Ge at the Al position (Ge_Al) (site 2 of 8) in Al12NbZr3 (P4mm) (1 out of 24) was studied in BEEF-vdW, where its electronic DOS in a window of about ±0.4 eV centered on the Fermi energy equals 0.334 states/eV per atom.

Within hybrid DFT (HSE06), In at the Ga position (In_Ga) in GaRh7 (Fm-3m) (1 out of 4) is found to have an electronic DOS in a window of about ±0.4 eV centered on the Fermi energy of 0.654 states/eV per atom.

A (100)-oriented surface of Ni2Si2Sm (I4/mmm) (7.9 Å slab) was studied in DFT (PBEsol), where its electronic DOS in a window of about ±0.2 eV centered on the Fermi energy equals 2.162 states/eV per atom, its spin polarisation in the vicinity of the Fermi level equals 77.11 % and its maximum spin magnetic moment on a single atom equals 5.647 μB.

The (100) surface of In2GaP2As (I-4m2) (8.2 Å film) was studied in hybrid DFT (HSE06), where its average distance from each atom to its closest neighbor equals 2.463 Å, its film thickness (nucleus to nucleus) equals 6.805 Å and its shortest interatomic contact equals 2.340 Å.

Bi at the In position (Bi_In) in D019 InTi3 (1 out of 6) was studied in TM, where its electronic DOS in a window of about ±0.4 eV centered on the Fermi energy equals 1.188 states/eV per atom.

Within DFT (PBEsol), Ni2W (P6/mmm) is found to have a ΔHf of -0.1 eV atom⁻¹.

LaSnBi2 (P4/mmm) was studied in r²SCAN+SOC, where its electronic DOS in a window of about ±0.4 eV centered on the Fermi energy equals 0.628 states/eV per atom.

O3SnZn (R32) was studied in DFT (r2SCAN), where its lattice parameter a equals 5.264 Å and its c-axis length equals 14.22 Å.

AlNi5 (P-62m) was studied in DFT (PBEsol), where its electronic DOS in a window of about ±0.4 eV centered on the Fermi energy equals 1.419 states/eV per atom, its spin polarisation in the vicinity of the Fermi level equals -20.04 % and its maximum spin magnetic moment on a single atom equals 0.234 μB.

As substituting for Bi in BaPd4BiP2 (P4/mmm) (1 in 4) was studied in PET-OMat-S (machine-learned potential), where its energy of substitution equals 0.2 eV.

Within hybrid DFT (HSE06), a (10-10)-oriented surface of Cu4Sc3Si2 (P-62m) (21.9 Å slab) (remark: doubtful: it includes the strain energy of another functional's geometry) is found to have a specific surface energy of 1.9 J m-2.

Within DFT (PBEsol), a slab model of the (100) surface of Co3Ni2Pt4 (around 8 Å in thickness, indices relative to the ordered structure's axes) is found to have a net magnetization of 1.0 μB per atom.

Within DFT (r2SCAN), a neutral N vacancy (site 4 of 4) in Ti5NbC2N4 (P3m1) (48-atom cell) (remark: doubtful: the cells may differ in a second way, such as a distortion that only some of them made, so their differences needn't come from the stated change) is found to have a maximum host-atom displacement of 0.130 Å.

Within DFT (PBEsol), Pt at the Ni position (Pt_Ni) in NiRh2Sc (P4/mmm) (1 out of 8) is found to have an electronic DOS in a window of about ±0.4 eV centered on the Fermi energy of 1.042 states/eV per atom.

Within PBEsol+D3(BJ), Cd substituting for Ga (site 2 of 3) in Ga2AlSb3 (Pmm2) (1 in 8) (remark: doubtful: it includes the strain energy of another functional's geometry) is found to have an energy of substitution of 0.8 eV.

Within r²SCAN+D3(BJ)-ATM, a (11-20)-oriented surface of OSc (R-3m) (4.9 Å slab) is found to have a specific surface energy of 1.5 J m-2.